DFT results

Task: estimate the TASK on r2SCAN geometries result for the F-43m GaP host with silicon incorporated at 1.56% of the phosphorus lattice positions (3.9×10²⁰ cm⁻³) (periodically repeated neutral dopants, lattice constants fixed at the undoped r2SCAN values, no SOC) (remark: the same calculation in HSE06 missed its lab check).
Answer: hole optical effective mass 0.464 m_e and unscreened plasma frequency 1.07 eV